Calculated properties

Crystal & System & Theory & Remark & Nearest-neighbor distance of the projectile at t = 0.5 fs [Å] & Nearest-neighbor distance of the projectile at t = 2.9 fs [Å] & Nearest-neighbor distance of the projectile at t = 5.4 fs [Å] & Nearest-neighbor distance of the projectile at t = 7.9 fs [Å] & Nearest-neighbor distance of the projectile at t = 10.5 fs [Å] & Nearest-neighbor distance of the projectile at t = 13.5 fs [Å] \\
\hline
clean W(100) & one impact of a neutral 15 eV He atom, incident at 90° to the surface plane, undeflected path 1.65 Å from one W and 1.80 Å from a second, both in the topmost layer, target temperature 0 K, depth increasing inward from the highest host atom & r²SCAN molecular dynamics & one trajectory, not a mean & 3.49 & 2.93 & 2.42 & 2.00 & 1.73 & 1.44 \\